N2H4(ads) → NH2NH(ads) + H(ads) on Ru(10-15) with 1.2 nm⁻² of preadsorbed 2,3-dimethylbutadiene, 1.69 nm² cell, dmbd: 2,3-dimethylbutadiene / harmonic transition-state theory on r2SCAN+rVV10//rev-vdW-DF2 (remark: the same calculation in rev-vdW-DF2 missed its lab check on clean surfaces' barriers; any barrier to entering the layer is left out) / log10 of the unblocked reaction probability per gas-surface encounter at 300 °C (no blocking by the layer): 0.0
reaction HI* → H* + I* on Ir(111) precovered with 1.9 hfac per nm², 1.61 nm² cell, hfac: hexafluoroacetylacetonate / harmonic transition-state theory on optB88-vdW//rev-vdW-DF2 (remark: the same calculation in rev-vdW-DF2 missed its lab check on clean surfaces' barriers; any barrier to entering the layer is left out; the saddle is mainly another motion than the bond's breaking) / log10 of the unblocked reaction probability per gas-surface encounter at 300 °C (no blocking by the layer): 0.0
bond-breaking step RhCl(CO)2* → Rh(CO)2* + chlorine adatom on rhodium (211) with a preadsorbed NH density of 7.5 nm⁻², slab cell with a surface area of 1.07 nm² / harmonic transition-state theory on r2SCAN+rVV10//rev-vdW-DF2 (remark: the same calculation in rev-vdW-DF2 missed its lab check on clean surfaces' barriers; the layer rearranges into a higher form than its reference, and a lower one may exist; the slab's lower magnetic state isn't used; may be too fast, as any rise to the separated fragments isn't counted) / log10 of the unblocked reaction probability per gas-surface encounter at 300 °C (no blocking by the layer): 0.0
bond-breaking step N2H4* → NH2NH* + hydrogen adatom on molybdenum (321) with a preadsorbed N(CH3)2 density of 3.6 nm⁻², slab cell with a surface area of 1.11 nm² / harmonic transition-state theory on optB88-vdW//rev-vdW-DF2 (remark: the same calculation in rev-vdW-DF2 missed its lab check on clean surfaces' barriers; any barrier to entering the layer is left out) / log10 of the unblocked reaction probability per gas-surface encounter at 300 °C (no blocking by the layer): 0.0
reaction Ti(CH3)2Cp2* → Ti(CH3)2(Cp)* + (Cp)* on Si-terminated C54-TiSi2(111) precovered with 5.5 I per nm², slab cell with a surface area of 1.82 nm² / harmonic transition-state theory on rev-vdW-DF2 (remark: this method missed its lab check on clean surfaces' barriers; DFT didn't follow the whole path; may be too fast, as any rise to the separated fragments isn't counted) / log10 of the unblocked reaction probability per gas-surface encounter at 300 °C (no blocking by the layer): -12.9
the reaction MoF5* → MoF4* + F* on Si-terminated Mo3Si(110) precovered with 17.7 Mo per nm², 1.35 nm² cell / harmonic transition-state theory on r2SCAN+rVV10//rev-vdW-DF2 (remark: the same calculation in rev-vdW-DF2 missed its lab check on clean surfaces' barriers; may be too fast, as any rise to the separated fragments isn't counted; further bonds break past the saddle) / log10 of the reactive sticking coefficient at 300 °C: 0.0
reaction Ni(CH2CHCH2)(Cp)* → Ni(Cp)* + CH2CHCH2* on Ni/Si-terminated NiSi(111) precovered with 2.6 H per nm², slab cell with a surface area of 1.16 nm² / harmonic transition-state theory on RPBE//rev-vdW-DF2 (remark: the barrier may be too high, as the path starts above the reactants' lowest state; the layer rearranges into a higher form than its reference, and a lower one may exist; may be too fast, as any rise to the separated fragments isn't counted) / log10 of the unblocked reaction probability per gas-surface encounter at 300 °C (no blocking by the layer): -14.7
the reaction Sc(Me-amd)Cp2* → ScCp2* + Me-amd* on Al/Sc-terminated Al3Sc(111) precovered with 6.9 H per nm², 2.03 nm² cell, Me-amd: N,N'-dimethylacetamidinate / harmonic transition-state theory on r2SCAN+rVV10//rev-vdW-DF2 (remark: the same calculation in rev-vdW-DF2 missed its lab check on clean surfaces' barriers; the search may have missed a lower arrangement of the layer; any barrier to entering the layer is left out; only an estimate, as no saddle converged; may be too fast, as any rise to the separated fragments isn't counted; further bonds break past the saddle) / log10 of the unblocked reaction probability per gas-surface encounter at 300 °C (no blocking by the layer): -11.0